formula, symmetry, system, method, remark, result
Y2S2Se, "Immm, No. 71", -, DFT (r2SCAN), -, theoretical density 3.852 g/cm^3; ⟨d_NN⟩ 2.754 Å; lattice parameter along the a axis 4.036 Å; cell length b 5.380 Å; cell parameter along the c axis 12.74 Å; ⟨d⟩ from the Y site to its 6 NNs 2.775 Å
Pb3Sn2Se2Te3, R3m, -, DFT (r2SCAN), -, lattice parameter along the a axis 4.475 Å; cell parameter along the c axis 54.76 Å; theoretical density 7.345 g/cm^3; ⟨d_NN⟩ 3.129 Å
CoCrTa2, "Fm-3m, No. 225", -, DFT-PBEsol, -, bulk modulus B_0 238 GPa
Ba9Te2Se, "C2/m, No. 12", -, MACE-MPA-0 (machine-learned potential), -, atomic volume 56 Å³ per atom
Sn2TaTi3, "P-3m1, No. 164", -, optPBE-vdW, -, E_form -0.3 eV atom⁻¹
InNi2Ga, P4/mmm, -, SevenNet-l3i5 (machine-learned potential), -, stiffness matrix element C44 29.06 GPa; Poisson's ratio (Voigt–Reuss–Hill average) 0.422; isotropic aggregate V_P 4.165 km s⁻¹; aggregate shear-wave velocity V_S 1.531 km s⁻¹; Debye characteristic temperature from elastic data 214.7 K
Ga3BP4, R3m, -, DFT-PBEsol, -, electron band mass 0.25 m_e
NiFe5, "P4/mmm, No. 123", "[001] axis strained by +3%, remaining dimensions unchanged", DFT (r2SCAN), not the ground state, "D(E) averaged from about 0.2 eV below to about 0.2 eV above E_F 0.662 states/eV per atom; degree of spin polarisation around E_F -59.61 %; largest on-site spin moment 2.921 μ_B; ΔE vs. the undeformed cell 8.293 meV atom⁻¹; uniaxial stress (+ tensile, − compressive) 7.681 GPa"
ZrLu2Mg2, "I4/mmm, No. 139", -, PET-OMAD-S (machine-learned potential), -, E_form 0.0 eV atom⁻¹
La6As2SbBiP2, "C2/m, No. 12", -, MACE-MPA-0 (machine-learned potential), -, "Voigt–Reuss–Hill shear modulus 38.24 GPa; VRH Young's modulus 93.91 GPa; highest Γ-point phonon frequency of the simulation cell 217.3 1/cm; energy of mixing ΔE_mix (reference states: La6As2SbBi3 and La6As2SbP3, both in space group C2/m) 39.02 meV atom⁻¹; Poisson's ratio (Voigt–Reuss–Hill average) 0.228; isotropic aggregate V_P 4.214 km s⁻¹"
CuPd2V, "P4/mmm, No. 123", -, PET-OMAD-S (machine-learned potential), -, bulk modulus B_0 189 GPa
MoV2Te6, "C2/m, No. 12", -2.25% [010] uniaxial strain, DFT (LDA), -, "D(E) averaged from about 0.2 eV below to about 0.2 eV above E_F 0.516 states/eV per atom; ΔE vs. the undeformed cell 4.675 meV atom⁻¹; uniaxial stress (+ tensile, − compressive) -2.457 GPa"